According to HSE06 on r2SCAN geometries, an H atom (neighbours Zn at 1.70 Å (which has 3 O), Zn at 1.73 Å (3 O); nearest O at 2.63 and 2.65 Å) with the most spin in its sphere at interstitial H (charge 0; as H on metal; nearest metals Zn at 1.7 Å, Zn at 1.7 Å, Ga at 3.1 Å, Ga at 3.2 Å and Zn at 3.4 Å) in InGaZnO₄ in the amorphous state (remark: a learned potential made the glass; the structure isn't a minimum in HSE06; this form is never the stable one in HSE06) has a spin-up minus spin-down s-electron count in the atomic PAW sphere of 0.158 electrons.